When monoclinic GeP is calculated with PET-MAD-S 1.6 (machine-learned potential) (remark: doubtful: it includes the strain energy of another functional's geometry), the E_f is 0.00 eV/atom. Measurements on it find a formation enthalpy of -21 kJ/mol (298.15 K).